Formula  Symmetry  System  Functional  Remark  Result
ZrInAl2  P4/mmm  -  r2SCAN  -  density of states N(E) averaged over approximately EF ± 0.2 eV 0.486 states/eV per atom; G_Hill 49.73 GPa; Hill-averaged Young's modulus 128.0 GPa; single-crystal elastic constant C11 149.5 GPa; single-crystal elastic constant C12 94.20 GPa; single-crystal elastic constant C13 59.88 GPa
scandium disilicide (ScSi2)  Cmcm  -  r2SCAN+D3(BJ)  -  density of states N(E) averaged over approximately EF ± 0.2 eV 0.345 states/eV per atom
HfTiNi2Si2  Amm2  under biaxial strain of +1.5% in the (001) plane  r2SCAN  -  density of states N(E) averaged over approximately EF ± 0.2 eV 0.554 states/eV per atom; total energy per atom referenced to zero strain 4.074 meV/atom; mean in-plane stress (negative in compression) 3.054 GPa
Pd4AuCuSn4  Pm  +3.6% uniaxial strain along [010], other dimensions held  HSE06  -  density of states N(E) averaged over approximately EF ± 0.2 eV 0.273 states/eV per atom; total energy per atom referenced to zero strain 11.75 meV/atom; σ_uniaxial (tensile > 0) 5.302 GPa
Ga3AlPSb3  R3m  (0001)-plane biaxial strain: +1%, cell clamped out of plane  HSE06  -  density of states N(E) averaged over approximately EF ± 0.2 eV 0.021 states/eV per atom
Al5N3P2  I4/mmm  at the lattice parameters of Al5N3As2  vdW-DF-cx  -  density of states N(E) averaged over approximately EF ± 0.2 eV 0.210 states/eV per atom
HfSc2Pt2Ag3  Amm2  P = 10 GPa  PBEsol  -  density of states N(E) averaged over approximately EF ± 0.2 eV 0.550 states/eV per atom
Ir3Pb4  R-3m  at the lattice parameters of Ir3Sn4  optPBE-vdW  -  density of states N(E) averaged over approximately EF ± 0.2 eV 0.466 states/eV per atom
Mg2Ni3Si Laves phase  -  uniaxial [0001] strain of -2%  r2SCAN  -  density of states N(E) averaged over approximately EF ± 0.2 eV 0.352 states/eV per atom; total energy per atom referenced to zero strain 4.182 meV/atom; σ_uniaxial (tensile > 0) -5.106 GPa
HfRhIn5  P4/mmm  at 2 GPa  vdW-DF-cx  -  density of states N(E) averaged over approximately EF ± 0.2 eV 0.405 states/eV per atom
Hf2Zr2C3O  R-3m  -  HISS+SOC  -  density of states N(E) averaged over approximately EF ± 0.2 eV 0.227 states/eV per atom
RhNi3Cu4  I4/mmm  P = 20 GPa  r2SCAN  -  density of states N(E) averaged over approximately EF ± 0.2 eV 1.103 states/eV per atom; spin polarization near EF -65.82 %; maximum local spin moment 0.593 Bohr magnetons
HfZrTaSe6  P3m1  (0001)-plane biaxial strain: +1%, cell clamped out of plane  rev-vdW-DF2  -  density of states N(E) averaged over approximately EF ± 0.2 eV 0.334 states/eV per atom; total energy per atom referenced to zero strain 1.888 meV/atom; mean in-plane stress (negative in compression) 1.330 GPa
HgSnGePAs  Pm  -  SOGGA  -  density of states N(E) averaged over approximately EF ± 0.2 eV 0.119 states/eV per atom
A15 Ta3Sn  -  -  PBEsol  -  density of states N(E) averaged over approximately EF ± 0.2 eV 1.189 states/eV per atom
V2Sn  Cmcm  at the lattice parameters of V2Al  r2SCAN+D3(BJ)-ATM  -  density of states N(E) averaged over approximately EF ± 0.2 eV 0.546 states/eV per atom
MnFe2PtNi2  Pmmm  -  r2SCAN  -  density of states N(E) averaged over approximately EF ± 0.2 eV 0.640 states/eV per atom; spin polarization near EF -55.58 %; maximum local spin moment 3.586 Bohr magnetons
LiUFe4As4  Cmmm  -  PBEsol+SOC  doubtful  density of states N(E) averaged over approximately EF ± 0.2 eV 1.088 states/eV per atom; maximum local spin moment 0.008 Bohr magnetons
Ti3Cu  Pm-3m  under biaxial strain of +1% in the (110) plane  WC  -  density of states N(E) averaged over approximately EF ± 0.2 eV 1.633 states/eV per atom; average vF 1.657 10⁵ m/s
ZrNi4Sb  F-43m  (001)-plane biaxial strain: +2.4%, cell clamped out of plane  HSE03  -  density of states N(E) averaged over approximately EF ± 0.2 eV 0.170 states/eV per atom; spin polarization near EF 4.77 %; maximum local spin moment 0.484 Bohr magnetons
ThSi2-type yttrium disilicide  -  (110)-plane biaxial strain: +1%, cell clamped out of plane  r2SCAN+rVV10  -  density of states N(E) averaged over approximately EF ± 0.2 eV 0.404 states/eV per atom
Au4InSn2Sb  I4/mmm  -  vdW-DF2  -  density of states N(E) averaged over approximately EF ± 0.2 eV 0.491 states/eV per atom
Mg3Lu4Al  P4/mmm  on the lattice of Mg3Sc4Al  AM05  -  density of states N(E) averaged over approximately EF ± 0.2 eV 0.801 states/eV per atom
FePt2Zn  P4/mmm  under biaxial strain of -1.2% in the (001) plane  SOGGA  -  density of states N(E) averaged over approximately EF ± 0.2 eV 0.479 states/eV per atom; average vF 5.788 10⁵ m/s; spin polarization near EF -35.36 %; maximum local spin moment 2.933 Bohr magnetons; element-resolved orbital moment for the most magnetic element 0.068 Bohr magnetons; total energy per atom referenced to zero strain 3.439 meV/atom
1T-VTe2  P-3m1  +3% biaxial strain in the (0001) plane  MS0  -  density of states N(E) averaged over approximately EF ± 0.2 eV 0.562 states/eV per atom; average vF 3.337 10⁵ m/s; spin polarization near EF 61.64 %; maximum local spin moment 1.589 Bohr magnetons
TaMo4  C2/m  -  AM05  -  density of states N(E) averaged over approximately EF ± 0.2 eV 0.518 states/eV per atom
MoAl5  R32  -  TM  -  density of states N(E) averaged over approximately EF ± 0.2 eV 0.269 states/eV per atom
ZnAl5  Cmmm  at the lattice parameters of ZnGa5  PBEsol  -  density of states N(E) averaged over approximately EF ± 0.2 eV 0.400 states/eV per atom
NiCuAl2  P4/mmm  (001)-plane biaxial strain: +2%, cell clamped out of plane  optB88-vdW  -  density of states N(E) averaged over approximately EF ± 0.2 eV 0.246 states/eV per atom; average vF 9.127 10⁵ m/s; total energy per atom referenced to zero strain 8.843 meV/atom; mean in-plane stress (negative in compression) 5.432 GPa
Nb3Ru4In  R-3m  under biaxial strain of -1.5% in the (0001) plane  r2SCAN+D3(BJ)-ATM  -  density of states N(E) averaged over approximately EF ± 0.2 eV 0.973 states/eV per atom; total energy per atom referenced to zero strain 8.272 meV/atom; mean in-plane stress (negative in compression) -5.734 GPa
HfPdBi  P-62m  -  AM05  -  density of states N(E) averaged over approximately EF ± 0.2 eV 0.760 states/eV per atom
NiRhPdGa  F-43m  -  TM  -  density of states N(E) averaged over approximately EF ± 0.2 eV 0.979 states/eV per atom; average vF 1.918 10⁵ m/s; spin polarization near EF -75.28 %; maximum local spin moment 0.712 Bohr magnetons